rhombohedral lithium thallium osmium oxide LiTl2Os3O12 [R-3m] | DFT (r2SCAN) | volume per atom: 14.5 Å³ per atom
triclinic thallium manganese scandium oxide Tl2MnScO6 [P1] | DFT (r2SCAN) | volume per atom: 12.3 Å³ per atom
AmSF [P4/nmm] | DFT (r2SCAN) | volume per atom: 17.6 Å³ per atom
TiNb2B4 [Immm] | DFT (r2SCAN) | volume per atom: 10.2 Å³ per atom
triclinic C14H16N2OPd [P-1] | r2SCAN+rVV10 | volume per atom: 9.1 Å³ per atom
monoclinic lanthanum iron boride La2Fe5B4 [C2/m] | DFT (r2SCAN) | volume per atom: 13.3 Å³ per atom
monoclinic YMg3Ru intermetallic [P2_1/m] | DFT (r2SCAN) | volume per atom: 21.9 Å³ per atom
orthorhombic Rb2 S1 Se1 [Cmcm] | r2SCAN+rVV10 | volume per atom: 33.7 Å³ per atom